Computed values

At the PET-MAD-S 1.6 (machine-learned potential) level, AuBGeS4 (space group I-4) (lattice parameters set to AgBGeS4 values) shows a C44 of 20.27 GPa, a VRH Poisson's ratio of 0.344, a speed of sound (longitudinal, polycrystalline) of 4.407 km s⁻¹, a S-wave velocity of the polycrystalline material of 2.151 km s⁻¹ and a Debye temperature derived from elastic moduli of 264.8 K.
At the DFT-r2SCAN level, rock-salt niobium carbide (space group Fm-3m) shows a C44 of 176.6 GPa, a VRH Poisson's ratio of 0.228, a speed of sound (longitudinal, polycrystalline) of 8.781 km s⁻¹, a S-wave velocity of the polycrystalline material of 5.213 km s⁻¹ and a Debye temperature derived from elastic moduli of 762.5 K. Experiment gives NbC (Fm-3m) a C44 of 150 GPa (rock salt, single crystal), a Poisson's ratio of 0.227 and a Debye temperature of 761 K (calorimetric, per gram-atom of alloy, low-temperature heat capacity).
According to DFT-PBEsol, Cd2Hg3Te5 (space group I-4m2) has a C44 of 19.81 GPa, a VRH Poisson's ratio of 0.350, a speed of sound (longitudinal, polycrystalline) of 2.919 km s⁻¹, a S-wave velocity of the polycrystalline material of 1.402 km s⁻¹ and a Debye temperature derived from elastic moduli of 144.2 K.
At the MACE-MPA-0 (machine-learned potential) level, RuAg2Cu3 (space group P3m1) shows a C44 of 34.94 GPa, a VRH Poisson's ratio of 0.342, a speed of sound (longitudinal, polycrystalline) of 4.368 km s⁻¹, a S-wave velocity of the polycrystalline material of 2.138 km s⁻¹ and a Debye temperature derived from elastic moduli of 293.6 K.
According to PET-MAD-S 1.6 (machine-learned potential), scheelite-type calcium molybdate (space group I41/a) has a C44 of 36.33 GPa, a VRH Poisson's ratio of 0.298, a speed of sound (longitudinal, polycrystalline) of 5.659 km s⁻¹, a S-wave velocity of the polycrystalline material of 3.035 km s⁻¹ and a Debye temperature derived from elastic moduli of 429.3 K. Experimentally, it has a C44 of 36.8 GPa (powellite, single crystal, 298 K), a Poisson's ratio of 0.29, a longitudinal speed of sound of 5.601 km/s (tetragonal, single crystal, 298 K, Hill average of single-crystal constants, adiabatic, ultrasonic pulse), a transverse speed of sound of 3.06 km/s (293 K, Hill average from single-crystal elastic constants) and a Debye temperature of 432.8 K (298 K, from elastic constants, Hill average from single-crystal elastic constants, ultrasonic pulse).
At the PET-OMat-S (machine-learned potential) level, Fe6NiGe (space group P4/mmm) (remark: doubtful: it relaxed to a cell whose proportions differ from the given one's by over 8%) shows a C44 of 103.9 GPa, a VRH Poisson's ratio of 0.358, a speed of sound (longitudinal, polycrystalline) of 5.037 km s⁻¹, a S-wave velocity of the polycrystalline material of 2.366 km s⁻¹ and a Debye temperature derived from elastic moduli of 349.4 K.
According to PET-OMat-S (machine-learned potential), Mo2SnB (space group R3m) has a C44 of 88.94 GPa, a VRH Poisson's ratio of 0.293, a speed of sound (longitudinal, polycrystalline) of 5.470 km s⁻¹, a S-wave velocity of the polycrystalline material of 2.961 km s⁻¹ and a Debye temperature derived from elastic moduli of 397.4 K.
At the MACE-MPA-0 (machine-learned potential) level, Zr2Nb3CrN6 (space group P3m1) shows a C44 of 149.5 GPa, a VRH Poisson's ratio of 0.336, a speed of sound (longitudinal, polycrystalline) of 7.383 km s⁻¹, a S-wave velocity of the polycrystalline material of 3.669 km s⁻¹ and a Debye temperature derived from elastic moduli of 551.4 K.
According to MACE-MPA-0+D3(BJ) (machine-learned potential), ZnInPSe (space group R3m) has a C44 of 21.75 GPa, a VRH Poisson's ratio of 0.335, a speed of sound (longitudinal, polycrystalline) of 4.513 km s⁻¹, a S-wave velocity of the polycrystalline material of 2.250 km s⁻¹ and a Debye temperature derived from elastic moduli of 259.4 K.
According to SevenNet-l3i5 (machine-learned potential), PdGe3P4 (space group I-42m) has a C44 of 16.54 GPa, a VRH Poisson's ratio of 0.408, a speed of sound (longitudinal, polycrystalline) of 4.717 km s⁻¹, a S-wave velocity of the polycrystalline material of 1.856 km s⁻¹ and a Debye temperature derived from elastic moduli of 227.8 K.
According to SevenNet-0 (machine-learned potential), Au2Cu7Sn3 (space group P3m1) has a C44 of 10.70 GPa, a VRH Poisson's ratio of 0.423, a speed of sound (longitudinal, polycrystalline) of 3.288 km s⁻¹, a S-wave velocity of the polycrystalline material of 1.199 km s⁻¹ and a Debye temperature derived from elastic moduli of 158.9 K.
At the PET-OMat-S (machine-learned potential) level, CdAl4P4Te (space group R3m) shows a C44 of 23.86 GPa, a VRH Poisson's ratio of 0.295, a speed of sound (longitudinal, polycrystalline) of 5.758 km s⁻¹, a S-wave velocity of the polycrystalline material of 3.107 km s⁻¹ and a Debye temperature derived from elastic moduli of 362.2 K.
At the SevenNet-0 (machine-learned potential) level, K5CuO2Te (space group P4/mmm) shows a C44 of 4.95 GPa, a VRH Poisson's ratio of 0.313, a speed of sound (longitudinal, polycrystalline) of 3.474 km s⁻¹, a S-wave velocity of the polycrystalline material of 1.812 km s⁻¹ and a Debye temperature derived from elastic moduli of 194.8 K.
According to MACE-MPA-0 (machine-learned potential), VAg3 (space group I4/mmm) (remark: not the ground state) has a C44 of 48.70 GPa, a VRH Poisson's ratio of 0.334, a speed of sound (longitudinal, polycrystalline) of 3.808 km s⁻¹, a S-wave velocity of the polycrystalline material of 1.903 km s⁻¹ and a Debye temperature derived from elastic moduli of 244.8 K.
At the MACE-MPA-0 (machine-learned potential) level, KLiAuAs (space group R3m) shows a C44 of 3.54 GPa and a VRH Poisson's ratio of 0.316.
According to MACE-MPA-0 (machine-learned potential), BaCo2Si (space group P63/mmc) has a C44 of 17.29 GPa, a VRH Poisson's ratio of 0.316, a speed of sound (longitudinal, polycrystalline) of 4.827 km s⁻¹, a S-wave velocity of the polycrystalline material of 2.504 km s⁻¹ and a Debye temperature derived from elastic moduli of 304.6 K.
At the DFT-HSE06 level, MoZn4Cd2 (space group I4/mmm) shows a C44 of 61.16 GPa, a VRH Poisson's ratio of 0.271, a speed of sound (longitudinal, polycrystalline) of 4.515 km s⁻¹, a S-wave velocity of the polycrystalline material of 2.529 km s⁻¹ and a Debye temperature derived from elastic moduli of 319.0 K.
According to SevenNet-0 (machine-learned potential), Mg2HfSbO6 (space group R3) has a C44 of 65.75 GPa, a VRH Poisson's ratio of 0.302, a speed of sound (longitudinal, polycrystalline) of 6.022 km s⁻¹, a S-wave velocity of the polycrystalline material of 3.205 km s⁻¹ and a Debye temperature derived from elastic moduli of 465.3 K.
According to PET-OMat-S (machine-learned potential), Nb2Co5NiAl4 (space group I4/mmm) has a C44 of 113.6 GPa, a VRH Poisson's ratio of 0.289, a speed of sound (longitudinal, polycrystalline) of 6.452 km s⁻¹, a S-wave velocity of the polycrystalline material of 3.512 km s⁻¹ and a Debye temperature derived from elastic moduli of 502.1 K.
According to PET-OMat-S (machine-learned potential), Sr2NiO3Br (space group P4/nmm) (lattice parameters set to Sr2NiO3Cl values) has a C44 of 44.42 GPa, a VRH Poisson's ratio of 0.259, a speed of sound (longitudinal, polycrystalline) of 4.904 km s⁻¹, a S-wave velocity of the polycrystalline material of 2.798 km s⁻¹ and a Debye temperature derived from elastic moduli of 367.5 K.
According to PET-MAD-S 1.6 (machine-learned potential), Ga3VO7 (space group R3m) has a C44 of 62.34 GPa, a VRH Poisson's ratio of 0.330, a speed of sound (longitudinal, polycrystalline) of 6.853 km s⁻¹, a S-wave velocity of the polycrystalline material of 3.450 km s⁻¹ and a Debye temperature derived from elastic moduli of 504.9 K.
According to MEAM (force field), CrCo8 (space group I4/mmm) has a C44 of 91.19 GPa, a VRH Poisson's ratio of 0.325, a speed of sound (longitudinal, polycrystalline) of 5.853 km s⁻¹, a S-wave velocity of the polycrystalline material of 2.982 km s⁻¹ and a Debye temperature derived from elastic moduli of 446.3 K.
At the PET-OMat-S (machine-learned potential) level, Hf4Mo (space group R-3m) (lattice parameters set to Ta4Mo values) shows a C44 of 46.69 GPa, a VRH Poisson's ratio of 0.381, a speed of sound (longitudinal, polycrystalline) of 4.247 km s⁻¹, a S-wave velocity of the polycrystalline material of 1.861 km s⁻¹ and a Debye temperature derived from elastic moduli of 240.1 K.
According to PET-OMat-S (machine-learned potential), Ga5Al2As3Sb4 (space group R3m) has a C44 of 28.30 GPa, a VRH Poisson's ratio of 0.247, a Vickers hardness predicted by an empirical model of 4.689 GPa, a speed of sound (longitudinal, polycrystalline) of 4.368 km s⁻¹, a S-wave velocity of the polycrystalline material of 2.532 km s⁻¹ and a Debye temperature derived from elastic moduli of 277.9 K.